* Ta2RhAl3 in P63/mmc, hexagonal: r2SCAN shear modulus 116 GPa, Young's modulus E 289 GPa, Poisson's ratio σ 0.25, ρ_calc 9.93 g/cm^3, bulk modulus under hydrostatic loading 191 GPa, universal anisotropy index A^U 0.02
* Ti4FeCo in Cmmm, orthorhombic: r2SCAN shear modulus 72.0 GPa, Young's modulus E 183 GPa, Poisson's ratio σ 0.27, ρ_calc 5.87 g/cm^3, bulk modulus under hydrostatic loading 134 GPa, universal anisotropy index A^U 0.17